According to PBEsol on r²SCAN+rVV10 geometries, a shorted capacitor of wurtzite AlN (0001) between Pt(111) electrodes (8 cation planes thick, fcc Pt strained to fit the film, abrupt single-domain model, with 1/3 N removed and 1/3 O added for each outermost cation at its top interface, polarized toward the top interface) (remark: not checked against measurements; an electrode reconstructed; an electrode reconstructed in the reference capacitor; includes any change in the interface's reconstruction) has a change in total energy upon N replacement at the stoichiometric interface, relative to N2 and O2 at 0 K, uncorrected of -3.15 eV per N replaced. At the r²SCAN+rVV10 level, a hexagonal wurtzite Al0.67Sc0.33N(0001) slab between the Ti-terminated (111) surfaces of two TiN electrodes shorted together (8 cation planes thick, ordered alloy with zigzag chains of the rarer cation, rock-salt TiN strained to fit the film, abrupt single-domain model, with 1 N removed and 1 O added for each outermost cation at its top interface, polarized toward the top interface) (remark: not checked against measurements; the electrode is strained by up to 5.6%; includes any change in the interface's reconstruction) shows a change in total energy upon N replacement at the stoichiometric interface, relative to N2 and O2 at 0 K, uncorrected of -2.46 eV per N replaced.